Simulation summary

K2GeF8 (space group C2/m) by r2SCAN + spin-orbit coupling => valence-band spin-splitting energy 0.00 meV, linear-in-k valence-band spin-splitting parameter 0.00 eV Å, spin-splitting energy ΔE (CB) 0.00 meV, conduction-band spin-splitting coefficient α 0.00 eV Å
hexagonal Y3RuIn3Ge2 (space group #189) by DFT-r2SCAN => electric field gradient V_zz at In -18.9 ×10²¹ V/m², quadrupole asymmetry parameter for indium 0.32, magnitude of C_Q(In) 353 MHz, highest pure quadrupole resonance frequency of indium 58.4 MHz, electric field gradient V_zz at Ge -7.76 ×10²¹ V/m², quadrupole asymmetry parameter for germanium 0.00
orthorhombic VPd4Cu (space group #47) by DFT-r2SCAN => compression modulus 177 GPa
tetragonal CrPd6In (space group #123) by DFT-r2SCAN => distance between the nearest chromium and palladium atoms 2.75 Å, minimum Pd–Pd interatomic distance 2.75 Å, distance between the nearest palladium and indium atoms 2.79 Å